First-principles data

Within r²SCAN+rVV10//rev-vdW-DF2, the reaction Si(CH3)3* → Si(CH3)2* + CH3* on Mo(110) (remark: the same calculation in rev-vdW-DF2 missed its lab check) is found to have an activation barrier from the adsorbed reactant of 0.50 eV.